Simulation summary

[DFT (r2SCAN)] Rb6Hg3F14 [P3]: total spin magnetization with SOC = 1.96 μB per formula unit
[DFT (r2SCAN)] Sc₅Ga₂Te₂ [Cmce]: total spin magnetization with SOC = 2.98 μB per formula unit
[DFT (r2SCAN)] La₆AuIn₂ [P6̄2m]: total spin magnetization with SOC = 0.94 μB per formula unit
[r2SCAN+U] CaMn₂SnO₆ [R3]: total spin magnetization with SOC = 8.00 μB per formula unit
[DFT (r2SCAN)] Sr6MgAu [Amm2]: total spin magnetization with SOC = 0.42 μB per formula unit
[DFT (r2SCAN)] La₄Os₆O₁₉ [I23]: total spin magnetization with SOC = 1.90 μB per formula unit
[DFT (r2SCAN)] Sc₆IrGa₂ [Immm]: total spin magnetization with SOC = 0.21 μB per formula unit
[DFT (r2SCAN)] La₆Sn₂Ge [Amm2]: total spin magnetization with SOC = 1.03 μB per formula unit
[r2SCAN+U] SnV3O9 [Cc]: total spin magnetization with SOC = 1.00 μB per formula unit
[DFT (r2SCAN)] YSc₂Au₂ [P4/mbm]: total spin magnetization with SOC = 0.00 μB per formula unit
[r2SCAN+rVV10] Ba₄SbS₂ [Cmcm]: total spin magnetization with SOC = 0.98 μB per formula unit
[DFT (r2SCAN)] Ti₄WCo₃ [P4/mmm]: total spin magnetization with SOC = 2.29 μB per formula unit
[DFT (r2SCAN)] La10In3Te3 [P-62m]: total spin magnetization with SOC = 1.94 μB per formula unit
[DFT (r2SCAN)] Ba6Pt2In [C2/m]: total spin magnetization with SOC = 0.64 μB per formula unit
[DFT (r2SCAN)] La₆InSn₂ [P6̄2m]: total spin magnetization with SOC = 5.00 μB per formula unit
[DFT (r2SCAN)] Hf₃Co₂Pd₂As₄ [Pm]: total spin magnetization with SOC = 1.48 μB per formula unit
[DFT (r2SCAN)] Cu₃SnBr₂F₆ [C2/m]: total spin magnetization with SOC = 0.99 μB per formula unit
[DFT (r2SCAN)] Sc₄RhSb [P2₁/m]: total spin magnetization with SOC = 1.85 μB per formula unit
[DFT (r2SCAN)] Sr₄AgSn₃ [Pmm2]: total spin magnetization with SOC = 0.79 μB per formula unit
[r2SCAN+U] Rb₄LiPu₃O₁₂ [I4/m]: total spin magnetization with SOC = 2.75 μB per formula unit
[r2SCAN+rVV10] Sr₄BiSbN [Cmcm]: total spin magnetization with SOC = 0.00 μB per formula unit
[DFT (r2SCAN)] U₂N₃H [C2/m]: total spin magnetization with SOC = 1.70 μB per formula unit
[DFT (r2SCAN)] FeCuSb [R3m]: total spin magnetization with SOC = 2.70 μB per formula unit
[DFT (r2SCAN)] Y₆Rh₂Au [Immm]: total spin magnetization with SOC = 0.48 μB per formula unit